According to HSE06 (partly with r²SCAN force constants) + T-matrix and Boltzmann transport, platinum at the gallium position in cubic GaAs (charge -1, no free-carrier scattering) (remark: the same calculation in r2SCAN missed its lab check on dopants that give free carriers; the defect's scattering is probably a little low; rough, as its electronic state depends on the k-points; the force constants are rough) has a n<sub>defect</sub> for a 10% reduction in κ<sub>L</sub> at room temperature of 3.5e+18 cm^-3 and a n<sub>defect</sub> for a 50% reduction in κ<sub>L</sub> at room temperature of 6.2e+19 cm^-3.
At the r²SCAN + T-matrix and Boltzmann transport level, zirconium at the gallium position in wurtzite GaN in No. 186 (charge +1, no free-carrier scattering, averaged over directions) (remark: this method missed its lab check on dopants that give free carriers; the defect's scattering is probably a little low) shows a n<sub>defect</sub> for a 10% reduction in κ<sub>L</sub> at room temperature of 1.5e+19 cm^-3 and a n<sub>defect</sub> for a 50% reduction in κ<sub>L</sub> at room temperature of 2e+20 cm^-3.
At the PBEsol (partly with r²SCAN force constants) + T-matrix and Boltzmann transport level, interstitial Fe in zinc-blende GeSi in F-43m (ordered model, neutral, 2 unpaired electrons) (remark: the same calculation in r2SCAN missed its lab check; leaves out scattering by the defect's spin or reorientation; from a small supercell, whose images affect the defect strongly; the real, disordered material conducts heat much less well) shows a n<sub>defect</sub> for a 10% reduction in κ<sub>L</sub> at room temperature of 1.2e+19 cm^-3 and a n<sub>defect</sub> for a 50% reduction in κ<sub>L</sub> at room temperature of 1.7e+20 cm^-3.
According to PBEsol (partly with r²SCAN force constants) + T-matrix and Boltzmann transport, antimony at the aluminum position in w-AlN (charge -2, no free-carrier scattering, averaged over directions) (remark: the same calculation in r2SCAN missed its lab check on dopants that give free carriers; the defect's scattering is probably a little low; from a small supercell, whose images affect the defect strongly) has a n<sub>defect</sub> for a 10% reduction in κ<sub>L</sub> at room temperature of 1.3e+18 cm^-3 and a n<sub>defect</sub> for a 50% reduction in κ<sub>L</sub> at room temperature of 2e+19 cm^-3.
According to r²SCAN + T-matrix and Boltzmann transport, P on B's site in BN in F-43m (neutral) (remark: this method missed its lab check) has a n<sub>defect</sub> for a 10% reduction in κ<sub>L</sub> at room temperature of 5.1e+18 cm^-3 and a n<sub>defect</sub> for a 50% reduction in κ<sub>L</sub> at room temperature of 7.6e+19 cm^-3.
At the r²SCAN + T-matrix and Boltzmann transport level, molybdenum at the carbon position in 4H-SiC in No. 186 (4H polytype, hexagonal (h) C site, charge +2, Mo relaxed off the site, like an interstitial beside a vacancy, no free-carrier scattering, averaged over directions) (remark: this method missed its lab check on dopants that give free carriers; the defect's scattering is probably a little low) shows a n<sub>defect</sub> for a 10% reduction in κ<sub>L</sub> at room temperature of 1.7e+18 cm^-3 and a n<sub>defect</sub> for a 50% reduction in κ<sub>L</sub> at room temperature of 2.4e+19 cm^-3.
According to HSE06 (partly with r²SCAN force constants) + T-matrix and Boltzmann transport, N on P's site in zinc-blende InP in F-43m (neutral) (remark: the same calculation in r2SCAN missed its lab check) has a n<sub>defect</sub> for a 10% reduction in κ<sub>L</sub> at room temperature of 1.6e+19 cm^-3 and a n<sub>defect</sub> for a 50% reduction in κ<sub>L</sub> at room temperature of 2.4e+20 cm^-3.
At the PBEsol (partly with r²SCAN force constants) + T-matrix and Boltzmann transport level, interstitial Cu in α-Al2O3 in R-3c (charge +1, no free-carrier scattering, averaged over directions) (remark: the same calculation in r2SCAN missed its lab check on dopants that give free carriers; the defect's scattering is probably a little low; rough, as an atom is too loosely held to be harmonic) shows a n<sub>defect</sub> for a 10% reduction in κ<sub>L</sub> at room temperature of 3.7e+19 cm^-3 and a n<sub>defect</sub> for a 50% reduction in κ<sub>L</sub> at room temperature of 6.1e+20 cm^-3.